HSE06 gives Cd_Al in sapphire (aluminum oxide) (charge 0, spin 1/2, about C1 symmetry, nucleus: O with 3 Al at 1.83 to 1.95 Å and 1 Cd at 2.23 Å, 2.67 Å from the atom with the most spin) a principal ¹⁷O hyperfine value (smallest in size) of 4.10 MHz, a principal ¹⁷O hyperfine value (middle in size) of 4.14 MHz, a principal ¹⁷O hyperfine value (largest in size) of -30.0 MHz and a core-polarization part of the isotropic ¹⁷O hyperfine coupling of 9.30 MHz. HSE06 predicts that B on Si's site next to B on Si's site in HfSiO4 in I41/amd (charge -1, spin 1/2, about C1 symmetry, nucleus: O with 1 B at 1.50 Å and 2 Hf at 2.08 to 2.22 Å, 2.86 Å from the atom with the most spin) (remark: this charge is never the stable one) has a principal ¹⁷O hyperfine value (smallest in size) of 0.56 MHz, a principal ¹⁷O hyperfine value (middle in size) of 0.80 MHz, a principal ¹⁷O hyperfine value (largest in size) of -14.1 MHz and a core-polarization part of the isotropic ¹⁷O hyperfine coupling of 3.95 MHz. HSE06 predicts that a nearest-neighbor F_i–Nb_Zr pair in monoclinic zirconium dioxide (charge -2, spin 1, about C1 symmetry, nucleus: O with 3 Zr at 2.15 to 2.26 Å and 1 Nb at 2.18 Å, 2.18 Å from the atom with the most spin) has a principal ¹⁷O hyperfine value (smallest in size) of 0.35 MHz, a principal ¹⁷O hyperfine value (middle in size) of -2.66 MHz, a principal ¹⁷O hyperfine value (largest in size) of 5.11 MHz and a core-polarization part of the isotropic ¹⁷O hyperfine coupling of 1.26 MHz. HSE06 gives a nearest-neighbor Ca_Hf–C_O pair in baddeleyite-type hafnia (charge -1, spin 1/2, on the O site with 3 Hf at a mean 2.08 Å, about C1 symmetry, nucleus: O with 3 Hf at 2.05 to 2.09 Å, 2.76 Å from the atom with the most spin) a principal ¹⁷O hyperfine value (smallest in size) of -7.86 MHz, a principal ¹⁷O hyperfine value (middle in size) of -7.95 MHz, a principal ¹⁷O hyperfine value (largest in size) of -21.7 MHz and a core-polarization part of the isotropic ¹⁷O hyperfine coupling of 3.56 MHz.